compound & symmetry & theory & result \\
\hline
Sr$_3$ZnSb$_2$O$_9$ & P-3m1, trigonal & LDA & effective mass of electrons 0.18 m0 \\
FeIrZn$_4$ & C2/m, monoclinic & r2SCAN & incompressibility 155 GPa \\
Sc$_3$Rh$_2$Pt & P4/mmm, tetragonal & r2SCAN+SOC & E$_f$ -1.2 eV per atom \\
CoNi5In2 & I4/mmm & SevenNet-l3i5 (machine-learned potential) & volume per atom 13 Å^3/atom \\